Simulation summary

compound & space group & theory & lowest zone-center optical phonon frequency (negative if imaginary) [1/cm] \\
\hline
Ba$_{2}$SrCaSe$_{4}$ & P2/m & SevenNet-l3i5 (machine-learned potential) & 51.89 \\